We ran r2SCAN+rVV10 with HSE06 band edges on the point defect Sb_{Sn} in Sn₃TeSe₈ [R3̄m, No. 166] (at the chemical potential limit most favorable to the defect) and found that its formation energy at the VBM for charge state +1 is 0.08 eV, its formation energy at the VBM for charge state 0 is 0.22 eV and its formation energy at the VBM for charge state -1 is 0.47 eV.
We ran r2SCAN with HSE06 band edges on Co on Cu's site in LaCuS2 [P21/c] and found that its PL FWHM (300 K, electron capture, initial charge +1) is 0.31 eV.
When the point defect V_{S} in Ag₂HgGeSeS₃ [Cm, No. 8] (Wyckoff 4b, (x, y, z) = (0.37, 0.28, 0.25)) is calculated with r2SCAN with HSE06 band edges (remark: further charges may be stable), the FWHM at 300 K of the luminescence from hole capture by a centre of charge +1 is 0.37 eV.
When a (1 0 0) slab of Ba₃Ag₄Bi₄ [Immm, No. 71] (top layer Ba₃Ag₄Bi₄, then Ba₃Ag₄Bi₄) is calculated with r2SCAN+rVV10, the outward relaxation of surface Ba atoms relative to the slab center is -0.05 Å and the outward relaxation of surface Ag atoms relative to the slab center is -0.31 Å.
When the point defect V_{O} in strontium orthogermanate (Sr₂GeO₄) [Pna2₁, No. 33] (4a site, fractional coordinates 0.25, 0.51, 0.36, growth limit where the defect forms most readily) is calculated with r2SCAN with HSE06 band edges (remark: further charges may be stable), the formation energy at the VBM for charge state +2 is -5.26 eV, the formation energy at the VBM for charge state +1 is -1.68 eV and the formation energy at the VBM for charge state 0 is 0.58 eV.
We ran HSE06 on Br migration by the interstitial mechanism in ZnTe [F-43m] (zinc-blende, charge -1) and found that its 3D migration barrier is 0.88 eV.
We ran HSE06 on a (1 0 0) slab of γ-copper(I) chloride (top layer a half-occupied layer of Cu, then Cl, from the bulk band edges) and found that its electron affinity (EA) is 3.4 eV.
We ran r2SCAN with HSE06 band edges on the point defect Al_{Ge} in SrAl₂GeO₆ [C2/c, No. 15] (remark: further charges may be stable) and found that its acceptor level (0/−) above Ev is 2.15 eV and its acceptor level (0/−) below Ec is 3.47 eV.
We ran r2SCAN+U on a random alloy of GdₓCa₁₋ₓTiO₃ (x = 0.25) [Pnma, No. 62] and found that its mean atomic volume is 11 Å3/atom.
We ran r2SCAN+rVV10 on yttrium monoxide (YO) [P3̄m1, No. 164] and found that its NN Y–O separation is 2.22 Å.
When Al on Hf's site next to Al on Hf's site in HfZrO4 [Pc] (an ordered alloy) is calculated with PBE0 (remark: the host may rearrange around Al_Hf–Al_Hf(0)), the binding energy for Al_{Hf}× + Al_{Hf}× ⇌ (Al_{Hf}–Al_{Hf})× (energy cost of separating the pair) is 1.45 eV.
When a (0 0 1) slab of Ba₃Ag₄Au₂ [C2/m, No. 12] (top layer Ag, then Ba) is calculated with r2SCAN, the γ_surf is 0.5 J/m².